V3N2 (0001) surface [R-3c, rhombohedral], 9.4 Å film / DFT-HSE06 / work function Φ 5.38 eV